We ran r2SCAN+rVV10 on the 1L PtSe₂/Ga(010) interface and found that its unrelaxed work of separation is 0.878 J/m², its spacing is 2.38 Å, its work function of the contact is 4.87 eV and its change of vacuum level on adding the sheet is -0.0196 eV.
We ran r2SCAN+rVV10 on the 1L GeS/ZrSiSe interface and found that its unrelaxed work of separation is 0.319 J/m², its spacing is 3.16 Å, its work function of the contact is 4.88 eV and its change of vacuum level on adding the sheet is -0.114 eV.